Within r2SCAN ΔSCF, the As–Cl complex (As_Si–Cl_C) in 4H-SiC (P6₃mc, #186) (4H polytype, charge 0, on the Si site with 4 C at 1.89 to 1.90 Å and the C site with 4 Si at 1.88 to 1.90 Å, atom: As with 3 C at 1.91 to 1.92 Å and 3 Si at 2.52 Å, part of the defect) (remark: such values missed their lab check) is found to have an initial-state part of the As 3d shift (relative to As on Si's site at charge +1) of -1.63 eV.

Within r2SCAN+rVV10, one He atom in amorphous TiSi2O6 (at one cell's lowest site, centred 3.04 Å from the nearest atom of the undisturbed glass, closest contact He to O 3.03 Å) (remark: not checked against measurements; a learned potential made the glass) is found to have a solution energy (from the free gas, negative if bound) of -0.04 eV and a zero-point correction to the solution energy of 0.02 eV.

Within HSE06-D3(BJ)//r2SCAN+rVV10 with a ωB97M-V cluster correction, the etch step (*O)2SiCl2 + HCl(g) → (*O)SiCl3 + *OH (HCl breaking the Si-O back bond; once the site has reacted with 1 HCl) on α-cristobalite SiO₂(101) slab terminated by 4.9 single Si–OH groups per nm² of surface (simulation box with 1.63 nm² in-plane area) (remark: not checked against measurements) is found to have an adsorption energy before reaction (negative if bound) of -0.43 eV and a reaction energy (from the separated reactants to the product) of 0.73 eV.

An O atom (bonded to 4 Al at 1.85 to 2.11 Å; 4.6 Å from the defect's centre; 5.1 Å into the amorphous Al2O3 from the interface) at an O vacancy (charge 0; 1.9 Å into the amorphous Al2O3 from the interface) in a stack of amorphous Al₂O₃ on cubic bixbyite In₂O₃(001) was studied in HSE06 ΔSCF (remark: atoms' shifts narrowly missed their lab check; one small model of the interface; includes this model's interface dipole), where its core-level O 1s binding-energy shift (relative to the mean line inside the bixbyite In2O3 without the defect) equals 1.55 eV.

atomic C on the Si-terminated MnP-type RhSi(011) surface (axis convention b < a < c, θ(C) = 1.3 nm⁻², most favourable site) was studied in RPBE on rescaled rev-vdW-DF2 geometries (remark: the same calculation in rev-vdW-DF2 missed its lab check on pure metals), where its adsorption energy (C taken from gaseous CH4 minus 2 H2, negative if exothermic) equals 3.14 eV.

Within PBEsol on r2SCAN geometries, dissolved Mn in ZrB2 (P6/mmm) (rich limits set by the pure elements or spontaneous vacancies, ignoring other compounds) (remark: the same calculation in r2SCAN missed its lab check; may not be converged with the cell's size; this route is in doubt) is found to have an equilibrium activation energy of diffusion by Zr vacancies, from its most stable site (Zr-rich) of 11.11 eV and an equilibrium activation energy of diffusion by Zr vacancies, from its most stable site (B-rich) of 7.49 eV.

aqueous-phase scission of the indium–nitrogen bond in In(NH₂)₂(NH₃)-NHIn(NH₂)₂(NH₃) (a molecular model for InN) by HF (pathway with the entering group first bound to the metal, at 1 M etchant with 3 more explicit waters) was studied in ωB97M-V/C-PCM//B3LYP-D4 (remark: this method missed its lab check; the change with temperature is unreliable; the metal has fewer neighbors than in many solids, so may react far more easily than its film; the metal may hold too few waters; ωB97M-V's barriers on metals are below measured ones; forms with a further bridge, which can be much lower, were left out), where its log10 of the Eyring rate per bond in s⁻¹ (80 °C, 1 mol/L of etchant) equals 6.1.

A Mn substitutional on B in hexagonal HfB₂ (P6/mmm, #191) (chemical-potential range limited by precipitation of the pure elements or by vacancies forming spontaneously, without other compounds as competing phases) was studied in optB86b-vdW on r2SCAN geometries (remark: not checked against measurements; may not be converged with the cell's size), where its solution energy (Hf-rich, Mn from bulk Mn) equals 3.41 eV and its solution energy (B-rich, Mn from bulk Mn) equals 4.98 eV.